DFT results

formula, space group, system, theory, remark, migration volume (positive if pressure raises the barrier) [Å3], strain derivative of the migration barrier for biaxial strain in the (001) plane (tensile positive) [meV/%], slope of the hopping barrier versus tensile strain for uniaxial loading along [100] [meV/%]
HfO2, Pca21, "Ru migration by the interstitial mechanism, path: the lowest for long-range travel along one line, charge +2", DFT (r2SCAN), a rival form or path lies close; not checked against measurements, 2.4, 0, 45